First-principles data

According to DFT-LDA, a film, in (111) orientation, of Ni (about 14 Å thick, with ruthenium in place of the outermost nickel) has a magnetic moment of 0.27 Bohr magnetons per atom.
According to PBE+D3(BJ), selenium-site phosphorus (PSe) (site 2 of 5) in trigonal Pt3TeSe5 (P3m1) (1 in every 20 substituted) has an a of 3.817 angstrom, a cell parameter along the c axis of 14.46 angstrom, a mean distance between the dopant and its 3 nearest neighbours of 2.424 angstrom and a lattice volume change on a per-atom basis of -0.861 %.
According to DFT (PBE), trigonal CaZn2As2 (P-3m1) has a theoretical band-gap energy of 0.37 eV.
At the DFT (PBE) level, the (010) surface of Ga3Sn (Cm) (7.8 Å film) (remark: doubtful) shows a D(E) averaged from about 0.2 eV below to about 0.2 eV above EF of 0.252 states/eV per atom.